| Compound | Space group | Functional | Result |
|---|---|---|---|
| monoclinic Ti9CsN12 | #12 | DFT (r2SCAN) | ρ 4.17 g/cm3; cohesive energy of the solid 6.16 eV atom⁻¹; density of states at the Fermi level 0.271 per eV per atom |
| tetragonal Ga5Mn2 | #127 | DFT (r2SCAN) | ρ 7.32 g/cm3; energy above the lowest-energy combination of other phases 18 meV/atom; cohesive energy of the solid 3.10 eV atom⁻¹; density of states at the Fermi level 0.35 per eV per atom |
| orthorhombic ThBaO3 | #62 | r²SCAN+U | compression modulus 117 GPa |
| tetragonal Au5Cu6Pd | #123 | DFT (r2SCAN) | compression modulus 159 GPa |